First-principles data

| crystal | theory | remark | result | observed |
|---|---|---|---|---|
| Ni2In3 contact on AlN(000-1) | r2SCAN with HSE06 band edges | this method failed its lab check | electron Schottky barrier 3.41 eV; hole Schottky barrier 2.19 eV | - |
| CaF2(111) (fluorite type) with a Ru(0001) overlayer | r2SCAN+rVV10 with HSE06 band edges | - | electron Schottky barrier 3.52 eV | - |
| TaRu(101)/WN(0001) junction | r2SCAN+rVV10 | - | work of interfacial separation 6.16 J m⁻²; minimum atom–atom distance between film and substrate 2.41 Å; interfacial contact potential -0.62 eV | - |
| Li contact on AlP(001) | r2SCAN | - | interfacial energy -1.59 J m⁻² | - |
| HfNi2Si2 contact on Ge(111) | r2SCAN | - | interfacial energy 1.11 J m⁻² | - |
| PdCoO2 contact on AlN(10-10) | r2SCAN with HSE06 band edges | this method failed its lab check | electron Schottky barrier 3.77 eV; hole Schottky barrier 1.84 eV | - |
| F-43m ZnTe(100) on F-43m GaSb(100), fit 2 | HSE06 | this method missed its lab check | CBM of ZnTe relative to GaSb 0.88 eV | the interface of GaSb with ZnTe: conduction band offset = 1.25 eV (ZnTe's edge is the higher, (110) face, crystalline ZnTe on GaSb(110), photoemission) |
| interface of In0.125Al0.875As0.5625Sb0.4375 with In0.3125Al0.6875As0.5625Sb0.4375, (001) orientation, at the in-plane lattice constant of InP | HSE06 with spin–orbit coupling | - | CBM of In0.3125Al0.6875As0.5625Sb0.4375 relative to In0.125Al0.875As0.5625Sb0.4375 0.012 eV; VBM of In0.125Al0.875As0.5625Sb0.4375 relative to In0.3125Al0.6875As0.5625Sb0.4375 -0.185 eV; calculated E_g(In0.125Al0.875As0.5625Sb0.4375) 1.556 eV; calculated E_g(In0.3125Al0.6875As0.5625Sb0.4375) 1.384 eV | - |